First-principles data

DFT-r2SCAN predicts that a neutral I interstitial in Tl3In2I5 in C2/m (30-atom cell, from the pure elements) has a defect formation energy of 0.41 eV.